Calculated properties

tetragonal Al<sub>2</sub>MgZn<sub>2</sub> (#139) by r²SCAN => a-axis lattice constant 3.879 angstrom, lattice parameter c 11.64 angstrom, density ρ 3.964 g/cc, mean NN distance 2.589 angstrom, closest atom–atom distance 2.387 angstrom
cubic IrMoTaTi (#216), (110)-oriented surface, 8.9 Å film by r2SCAN+SOC => electron work function 4.64 eV